Computed values

YGe3 in Cmcm
functional: DFT (PBEsol)
maximum first-shell bond length around yttrium: 3.214 angstrom

Rb2K2Ag2AsP in Pm
functional: DFT (r2SCAN)
mean atomic volume: 31 Å³/atom

LaFCl2 in P63/mmc
functional: PET-MAD-S 1.6+D3(BJ) (machine-learned potential)
lowest optical-branch frequency at the BZ center (negative for an imaginary mode): 30.37 cm-1

Li2GeSSe2 in Imm2
functional: optB88-vdW
remark: doubtful: it includes the strain energy of another functional's geometry
ΔE_f: -0.9 eV/atom

BeCa3N2O in P4/mmm
functional: hybrid DFT (HSE06)
mean atomic volume: 14 Å³/atom

Mo3TaTi2 in Pm
functional: PET-OMat-S (machine-learned potential)
highest Γ-point phonon frequency of the simulation cell: 266.8 cm-1

Zn2CdSe2Te in Cmc21
functional: hybrid DFT (HSE06)
theoretical E_g (direct): 2.000 eV

HfSn2Te6 in P-3m1, +2% biaxial strain in the (0001) plane, other dimensions held
functional: r2SCAN+D3(BJ)
remark: without LO-TO splitting
highest phonon wavenumber at q = 0 (without LO–TO splitting): 193 cm-1

Cr8AlIn in P-1
functional: MACE-MPA-0 (machine-learned potential)
remark: not the ground state
Hill-averaged shear modulus G_H: 88.28 GPa
VRH-averaged elastic modulus E: 223.7 GPa
highest Γ-point phonon frequency of the simulation cell: 297.3 cm-1
E_mix (ref. Cr4Al and Cr4In, both I4/m): 17.91 meV/atom
Poisson's ratio (Voigt–Reuss–Hill average): 0.267
polycrystalline longitudinal elastic wave velocity v_l: 6.223 km s⁻¹

Hf2Na2O5 in C2/m, uniaxially strained by +0.75% along [100]
functional: r2SCAN+D3(BJ)
theoretical E_g (direct): 4.081 eV

β-Sn, (100)-plane biaxial strain: +1.6%, cell clamped out of plane
functional: DFT (PBEsol)
DOS near E_F (about ±0.2 eV): 0.487 states/eV per atom
average Fermi velocity: 12.44 10⁵ m/s
E_strain: 4.937 meV/atom
avg. in-plane stress (+ = tension): 1.766 GPa

HfTiNb8 in Cmmm
functional: DFT (PBEsol)
mean atomic volume: 18 Å³/atom

CdHgZn2S4 in Cm, +1.5% uniaxial strain along [010]
functional: DFT (r2SCAN)
lowest optical-branch frequency at the BZ center (negative for an imaginary mode): 27.67 cm-1
mean high-frequency relative permittivity: 6.100
long-wavelength refractive index n_∞ averaged over polarisation directions: 2.470

inverse Heusler Mn2RuSn in F-43m
functional: DFT (r2SCAN)
lowest optical-branch frequency at the BZ center (negative for an imaginary mode): 147.2 cm-1

ZnAgCuGeS4 in I-4
functional: hybrid DFT (HSE06)
theoretical band-gap energy: 1.6 eV

SnGeSe2 in Cm
functional: optPBE-vdW
E_mix (ref. GeSe and SnSe, both I4/m): 7.058 meV/atom

Be2HgZnS4 in R3m
functional: hybrid DFT (HSE06)
theoretical band-gap energy: 2.1 eV

RuSi2 in Fm-3m
functional: DFT (PBEsol)
ΔE_f: -0.3 eV/atom
expt.: RuSi2 (phase not stated): formation enthalpy -16 kcal/mol (298 K)

Au2AgRbSe2 in C2/m
functional: r2SCAN+D3(BJ)-ATM
electron band mass: 0.35 m_0

AlGa6AsSb6 in Imm2
functional: DFT (r2SCAN)
electron band mass: 0.04 m_0

ZnMg3O4 in Cmmm
functional: SCAN0
theoretical E_g (direct): 6.556 eV

GaCdCsCl6 in P312
functional: PBEsol+D3(BJ)
remark: doubtful
harmonic mean of the directional hole effective masses: 8.608 m_0

NaAgGa2Te4 in I-4, -2.25% biaxial strain in the (001) plane
functional: DFT (PBEsol)
lowest optical-branch frequency at the BZ center (negative for an imaginary mode): 17.84 cm-1

SnCsF2Br in Cm, uniaxially strained by +0.75% along [010]
functional: DFT (PBEsol)
maximum first-shell bond length around tin: 2.060 angstrom
mean transverse strain ε_trans: -0.095 %

Al2Sr3O6 in I4/mmm, (001)-plane biaxial strain: +1.6%, cell clamped out of plane
functional: DFT (PBEsol)
E_strain: 6.345 meV/atom
avg. in-plane stress (+ = tension): 5.077 GPa

Cd3Mg2S5 in R3m, +0.75% (0001) biaxial strain
functional: PET-OMAD-S (machine-learned potential)
mean atomic volume: 24 Å³/atom

YAcK2Se4 in P2/m
functional: DFT (PBEsol)
remark: doubtful
electron band mass: 0.52 m_0

MgLu2GeO6 in R3
functional: SevenNet-0+D3(BJ) (machine-learned potential)
K_0: 133 GPa

Au4Ge4Bi3Sb in P3m1
functional: rev-vdW-DF2
remark: doubtful: it includes the strain energy of another functional's geometry
ΔE_f: 0.1 eV/atom

AuAl in P213
functional: DFT (r2SCAN)
remark: without LO-TO splitting
highest phonon wavenumber at q = 0 (without LO–TO splitting): 269 cm-1

CoMnTiHf in P4mm
functional: OFR2
ΔE_f: -0.3 eV/atom

Ga3Zn2Mg in Cmmm
functional: hybrid DFT (HSE06)
K_0: 58 GPa